Calculated properties

* Au(100)/AlSb(100) interface, fit 4: r2SCAN+rVV10 with HSE06 band edges (remark: this method failed a lab check: a barrier's change between two metals on one substrate) n-SBH 1.14 eV, p-SBH 0.419 eV [experiment: Au on AlSb: Schottky barrier for electrons 1.08 eV (n-type), Schottky barrier for holes 0.55 eV ((110) face, 300 K, p-type, atomically clean surface, photoresponse)]
* NaLaO2 [I41/amd]: DFT (r2SCAN) K<sub>0</sub> 87 GPa
* Al(111)/ZnTe(110) interface: r2SCAN+rVV10 with HSE06 band edges (remark: this method failed a lab check: a barrier's change between two metals on one substrate) n-SBH 1.12 eV, p-SBH 0.917 eV
* P42/mnm ZnF2(110) on P42/mnm MgSb2O6(001), fit 3: r2SCAN+rVV10 ideal work of separation (W<sub>sep</sub>) 1.50 J/m², shortest interfacial contact distance 2.00 Å, interface dipole potential 1.03 eV
* Ni(001) on Ti-ended PbTiO3(100) (tetragonal perovskite structure): r2SCAN+rVV10 interfacial separation 1.85 Å
* film of CaI<sub>2</sub>(0001) on Li<sub>2</sub>PdO<sub>2</sub>(001): r2SCAN+rVV10 with HSE06 band edges valence-band edge of CaI<sub>2</sub> above that of Li<sub>2</sub>PdO<sub>2</sub> -1.67 eV, conduction-band edge of CaI<sub>2</sub> above that of Li<sub>2</sub>PdO<sub>2</sub> -0.642 eV
* titanium tungsten boride Ti<sub>3</sub>W<sub>2</sub>B<sub>4</sub> [#71]: DFT (r2SCAN) average volume per atom 11 Å³ per atom
* TiS<sub>2</sub> contact to single-layer GaS: r2SCAN+rVV10 with HSE06 band edges (remark: this method failed a lab check: a barrier's change between two contacts, against spectra) n-SBH 2.28 eV, p-SBH 0.999 eV
* LiO(10-10)/LaP(100): r2SCAN+rVV10 ideal work of separation (W<sub>sep</sub>) 0.422 J/m², shortest interfacial contact distance 2.62 Å, interface dipole potential -1.51 eV
* CdCl<sub>2</sub>(0001)/CdTe(110): r2SCAN+rVV10 ideal work of separation (W<sub>sep</sub>) 0.147 J/m², shortest interfacial contact distance 3.67 Å, interface dipole potential -0.0350 eV
* Ru(10-10)/rhombohedral CuAlO<sub>2</sub>(01-12): r2SCAN+rVV10 shortest interfacial contact distance 2.16 Å, interface dipole potential 0.496 eV
* film of CaS(100) on Sr<sub>2</sub>TiO<sub>4</sub>(001), fit 2: r2SCAN+rVV10 with HSE06 band edges valence-band edge of CaS above that of Sr<sub>2</sub>TiO<sub>4</sub> 0.345 eV, conduction-band edge of CaS above that of Sr<sub>2</sub>TiO<sub>4</sub> 0.206 eV
* amorphous Al0.5Y0.5O0.91N0.39 on 4H-SiC: r2SCAN with hybrid band edges (remark: a learned potential made the glass; this method failed a lab check: barrier for electrons) conduction band offset (Al<sub>0.5</sub>Y<sub>0.5</sub>O<sub>0.91</sub>N<sub>0.39</sub> minus 4H-SiC) 0.348 eV
* titanium molybdenum nitride Ti<sub>3</sub>MoN [#221], partner: Mg(0001): DFT (r2SCAN) W<sub>adh</sub> with Mg(0001) (DFT, r²SCAN) 2.51 J/m²
* film of SrO(100) on cubic ZrO<sub>2</sub>(111): r2SCAN+rVV10 with HSE06 band edges valence-band edge of SrO above that of ZrO<sub>2</sub> 1.29 eV, conduction-band edge of SrO above that of ZrO<sub>2</sub> 1.07 eV
* TiO<sub>2</sub>(110) (P4<sub>2</sub>/mnm)/InVO<sub>4</sub>(010): r2SCAN+rVV10 ideal work of separation (W<sub>sep</sub>) 0.617 J/m², shortest interfacial contact distance 2.06 Å, interface dipole potential 0.298 eV
* film of CdTe(110) on tetragonal PbTiO<sub>3</sub>(100): r2SCAN+rVV10 with HSE06 band edges valence-band edge of CdTe above that of PbTiO<sub>3</sub> 1.38 eV, conduction-band edge of CdTe above that of PbTiO<sub>3</sub> -0.186 eV
* LaPt<sub>2</sub>(110)/AlAs(110): r2SCAN+rVV10 shortest interfacial contact distance 2.40 Å, interface dipole potential -1.11 eV
* hexagonal tungsten monocarbide [#187]: DFT (r2SCAN) shear modulus 296 GPa, Young's modulus 715 GPa [experiment: shear modulus 265 GPa, Young's modulus 690 GPa (ceramic)]
* film of hexagonal CdS(0001)A on Li<sub>2</sub>CeP<sub>2</sub>(0001): r2SCAN+rVV10 with HSE06 band edges valence-band edge of CdS above that of Li<sub>2</sub>CeP<sub>2</sub> -0.517 eV, conduction-band edge of CdS above that of Li<sub>2</sub>CeP<sub>2</sub> 0.239 eV
* Ni(100)/rhombohedral Al<sub>2</sub>O<sub>3</sub>(01-12), fit 2: r2SCAN+rVV10 shortest interfacial contact distance 1.96 Å, interface dipole potential 0.887 eV
* Fm-3m Li2O(111) on 4H SiC(0001)A, fit 2: r2SCAN+rVV10 ideal work of separation (W<sub>sep</sub>) 2.49 J/m², shortest interfacial contact distance 1.83 Å, interface dipole potential -4.03 eV
* intermetallic MnFeCoPt [#216]: DFT (r2SCAN) lattice mismatch strain on InP(001) (best symmetry-preserving match) 1.4 %, MCIA on InP(001) (mismatch ≤ 2%) 17 Å², ε<sub>misfit</sub> for the best simple lattice match to InP(001) without symmetry breaking 1.4 %, in-plane strain for the best simple epitaxial match to (001)-oriented InP 1.4 %
* Fm-3m NaCl(100) on Pm-3m CsAu(100): r2SCAN+rVV10 ideal work of separation (W<sub>sep</sub>) 0.221 J/m², shortest interfacial contact distance 3.07 Å, interface dipole potential -1.06 eV